DFT results

[r²SCAN] crystalline Ir3Ru deposited on a-ZrO2, interfacial oxygen 4.5 nm⁻² (remark: a learned potential made the glass; this method failed its lab check): effective metal work function = 5.458 eV
[r²SCAN+rVV10] CaAg (010) deposited on BaSi2O5 (100) (remark: this method failed a lab check: work of separation): separation work = 0.82 J/m²
[r²SCAN with HSE06 band edges] LuSi–GaN (0001) interface (remark: this method failed its lab check): n-type barrier height = 0.58 eV, p-type barrier height = 2.57 eV
[r²SCAN+rVV10] SnSb2Te4/SnSe2 bilayer (remark: unreliable, as it has next to no gap): interlayer adhesion energy = 14.04 meV/Å^2, interlayer separation = 3.508 angstrom, interface dipole = -0.189 eV
[r²SCAN] NbIr on AlN(10-10): areal energy density of the interface = 2.31 J/m²
[r²SCAN+rVV10 with HSE06 band edges] film of TaP (001) on rhombohedral Ga2O3 (01-12) (remark: this method failed a lab check: a barrier's change between two metals on one substrate): n-type barrier height = 0.52 eV, p-type barrier height = 4.12 eV
[r²SCAN with HSE06 band edges] Mo–AlSb (001) interface (remark: this method failed a lab check: a barrier's change between two contacts on one III–V crystal; this method failed a lab check: a barrier's change between two nitrides or other such compounds on Si or Ge): n-type barrier height = 1.04 eV, p-type barrier height = 0.53 eV
[dielectric-dependent PBE0] amorphous Hf0.9Zr0.1O2 on monolayer WS2 (remark: a learned potential made the glass; this method failed its lab check): theoretical gate dielectric bandgap = 6.124 eV